We ran DFT-LDA on Te_I (3-fold site) in strontium iodide in Pbca (1 out of 16) and found that its calculated widest DOS gap near the Fermi level E_F is 2.593 eV and its calculated HOMO-LUMO gap is 0.297 eV.